Simulation summary

cesium lithium chromate [F-43m], (111) in-plane biaxial strain of +3%
functional: r2SCAN+rVV10
remark: without LO-TO splitting
top optical phonon: 961 cm-1